First-principles data

When the (100) surface of ZnO (space group P42/mnm) (8.3 Å film) is calculated with DFT-LDA, the ionization energy is 5.9 eV. In the lab, ZnO (P63mc) shows an ionisation energy of 7.92 eV. When the (0001) facet of lithium bismuthide (Li3Bi) (space group P6_3/mmc) (17.0 Å thick layer) is calculated with r2SCAN+D3(BJ) (remark: doubtful: it includes the strain energy of another functional's geometry), the E_surf is 0.5 J/m2. We ran MACE-MPA-0 (machine-learned potential) on a Zn atom occupying a B lattice site in a sheet of boron nitride (BN) (biaxial ε∥ = +1.6%, doping level 1 in 16) and found that its substitution energy E_sub is 3.7 eV. When BST50 (BaSrTi2O6) (space group Fm-3m) is calculated with PET-MAD-S 1.6 (machine-learned potential), the mean atomic volume is 12 A^3/atom. We ran r2SCAN+rVV10 on yttrium monochloride (YCl) (space group R-3m) and found that its mean density of states in a window of roughly ±0.2 eV centred on EF is 1.807 states/eV per atom and its Fermi-surface average of vF is 0.964 10⁵ m/s. We ran DFT (PBEsol) on a N atom occupying a C lattice site (site 2 of 6) in HfSi5C6 (space group Pm) (on 1 of 12 sublattice sites) (remark: doubtful: it includes the strain energy of another functional's geometry) and found that its substitution energy E_sub is -0.9 eV. When In2GaAlN4 (space group Cm) is calculated with DFT-LDA, the average distance from Ga to its 4 nearest neighbors is 1.962 Å and the average distance from In to its 4 nearest neighbors is 2.116 Å. We ran DFT (PBEsol) on a Co atom occupying a Pt lattice site in PtHg2 (space group P4/mmm) (on 1 of 8 sublattice sites) and found that its spin polarisation of the electronic states near the Fermi level is -13.33 %, its total magnetic moment per cell is 0.551 Bohr magnetons and its largest single-site spin moment (m_max) is 0.638 Bohr magnetons.